Computed values

With B2GP-PLYP-D3(BJ)//ωB97X-D3(BJ), we obtain for the gas-phase dissociative ionization e⁻ + GeOCl → GeCl + O⁺ + 2 e⁻ (remark: not checked against measurements) an E_th (thermochemical, 0 K) of 17.51 eV.
Calculations on the gas-phase reaction ReCp(CO)2(PEt3) → ReCp(CO)(PEt3) + CO with a collision-limit estimate on ωB97M-V//PBE0-D3(BJ) (remark: not checked against measurements) yield a log10 of an upper bound on the high-pressure rate constant in s⁻¹ at 200 °C of -12.7, a log10 of an upper bound on the high-pressure rate constant in s⁻¹ at 300 °C of -7.3 and a log10 of an upper bound on the high-pressure rate constant in s⁻¹ at 400 °C of -3.5.
With ωB97X-D3(BJ), we obtain for gaseous Zr(CH2SiMe3)Cl3 (name: trichloro(trimethylsilylmethyl)zirconium) a zero-point energy E_ZP of 3.844 eV.
With r2SCAN+rVV10, we obtain for a shorted capacitor of tetragonal (P4mm) KNbO3 (001) between Ir-ended IrAl(001) electrodes (17 cation planes thick, ending in NbO2, CsCl-type IrAl strained to fit the film, abrupt single-domain model, planes counted from the interface that the polarization points away from) (remark: not checked against measurements; the electrode is strained by up to 6.1%) an out-of-plane polar cation–anion displacement in cation layer 7 of 0.12 Å, an out-of-plane polar cation–anion displacement in cation layer 8 of 0.07 Å, an out-of-plane polar cation–anion displacement in cation layer 9 of 0.12 Å, an out-of-plane polar cation–anion displacement in cation layer 10 of 0.07 Å, an out-of-plane polar cation–anion displacement in cation layer 11 of 0.12 Å and an out-of-plane polar cation–anion displacement in cation layer 12 of 0.07 Å.
Calculations on a substitutional rhodium impurity at the copper site in tetragonal Al2Cu (I4/mcm, tetragonal) with LAK + defect scattering theory (remark: not checked against measurements) yield a Δρ_0,avg/c in the dilute limit of 3.70 μΩ cm per at.%.
With r2SCAN+rVV10, we obtain for NH2 adsorbed on fluorinated rutile SnO2(110), with 4.7 terminal F and 4.7 bridging F per nm² (coverage 0.78 per nm², intact) a closest bonding distance of adsorbate N to surface Sn of 2.24 Å, a length of the shortest N-H···F H-bond, measured from the adsorbate H atom to the acceptor of 1.99 Å and a largest N-H bond length change upon adsorption of -0.008 Å.
With PBE0-D3(BJ)//ωB97X-D3(BJ), we obtain for the gas-phase ligand-exchange reaction Ga(CH3)3 + Zn(C2H5)2 → Ga(C2H5)(CH3)2 + Zn(C2H5)(CH3) (remark: not checked against measurements) a molar reaction enthalpy Δ_rH at T = 298 K of -5.9 kJ/mol.
With DFT-r2SCAN, we obtain for an O atom (bonded to 2 In and 2 Zn at 1.95 to 2.24 Å) in amorphous mixed oxide of indium, gallium and zinc in the atomic proportions 5:1:6 (non-defective cell, melt-quench realization 2) (remark: such values missed their lab check; a learned potential made the glass) a C_Q (e²qQ/h) of ¹⁷O of -2.42 MHz and an EFG tensor asymmetry of 0.88.
With harmonic transition-state theory on optB88-vdW//rev-vdW-DF2, we obtain for the Mo(OH)F4* fragmentation step giving MoF4* + OH* on an Mo(110) slab (remark: the same calculation in rev-vdW-DF2 missed its lab check on barriers) a log10(k_f/s⁻¹) at 200 °C of 12.2, a log10(k_f/s⁻¹) at 300 °C of 12.4, a log10(k_f/s⁻¹) at 400 °C of 12.5 and a log10 of the reverse reaction rate per site in s⁻¹ at unit coverages and 300 °C of 7.0.
Calculations on Nd-substituted wurtzite GaN (16.7% cation-site substitution) (stress-free, Ga40Nd8N48 SQS supercell, one configuration, monodomain) with DFT (LDA) (remark: not checked against measurements) yield a stress-form piezoelectric constant (e33) of 1.13 C/m2, a stress-form piezoelectric constant (e31) of -0.59 C/m2, a stress-form piezoelectric constant (e15) of -0.42 C/m2 and an e31,eff of a substrate-clamped thin film of -1.02 C/m2.
Calculations on the etch step (*Si)2(*SiH)SiF + HF(g) + NH3(g) → (*Si)(*SiH)SiF2 + *SiH + NH3(g) (HF breaking the Si-Si back bond, with NH3 as the proton's relay) on (2×1) Si(100) with H on every dimer atom, one each (1.18 nm² surface cell) with transition-state theory on ωB97M-V//r2SCAN+rVV10 with a CCSD(T) cluster correction (remark: r2SCAN+rVV10 missed its lab check on barriers) yield a log10 of the rate coefficient in s⁻¹ for crossing the activation barrier from the adsorbed state, 25 °C of -2.9, a log10 of the rate coefficient in s⁻¹ for crossing the activation barrier from the adsorbed state, 250 °C of 3.7 and a log10 of the rate coefficient in s⁻¹ for crossing the activation barrier from the adsorbed state, 600 °C of 7.2.
Calculations on the reaction WF2* + H* → WF* + HF* on W(110) with RPBE//rev-vdW-DF2 (remark: only an estimate, as no saddle converged) yield an activation barrier from reactants adsorbed at infinite separation of 1.69 eV.